First-principles data

| crystal | symmetry | case | functional | result |
|---|---|---|---|---|
| 4H-SiC | P63mc | scandium–boron complex (Sc(Si)–B(Si)), 4H polytype, charge -1, Cs symmetry, local vibrational mode: the 4th highest of 4, mostly of atoms other than the defect's B, in a phonon gap | r²SCAN | fraction of the mode's kinetic energy on a C atom 1.69 Å from the defect's B atom 0.30; fraction of the mode's kinetic energy on a C atom 1.84 Å from the defect's B atom 0.18; squared amplitude of the normalized mass-weighted eigenvector on a C atom close to the defect 0.16; mode kinetic energy fraction on the defect B 0.07 |
| baddeleyite-type HfO2 | - | scandium–carbon complex (Sc(Hf)–C(O)), charge 0, at a 3-fold site of O, C1 symmetry, local vibrational mode: the only one, mainly a stretch of O-C | r²SCAN | mode kinetic energy fraction on the defect C 0.67; fractional contribution to the kinetic energy of the mode from one oxygen atom located 1.40 Å from the defect carbon 0.32 |